compound	space group	system	functional	remark	result
AgK2S4V(010)	Fddd	16.1 Å thick film	DFT-PBEsol	-	VBM depth below vacuum 4.8 eV
Co2Fe(11-20)	P-3m1	7.9 Å thick film	BEEF-vdW	-	E_vac − E_F 5.0 eV
La4Sn3Y(100)	I4/mcm	12.4 Å thick film	DFT-PBEsol	-	γ_surf 1.0 J/m²
TeS	P212121	P substituting for Te (site 2 of 2), 1 in 16	rVV10	-	computed maximum gap around the Fermi energy 0.352 eV; computed energy separation between the highest filled and lowest empty states 0.000 eV
C2UW(100)	Pnma	11.2 Å thick film	PBEsol+SOC	doubtful: it includes the strain energy of another functional's geometry	γ_surf 3.7 J/m²
CdInSbSe	R3m	-	DFT-PBEsol	-	formation energy from the elements -0.3 eV per atom
iron distannide (FeSn2)	Fmmm	-	DFT-r2SCAN	-	lattice parameter along the a axis 5.323 Å; unit cell dimension b 9.293 Å; unit-cell parameter c 9.332 Å
ordered Ni3Si0.5Ge0.5	Fm-3m	-	TM	-	formation energy from the elements -0.5 eV per atom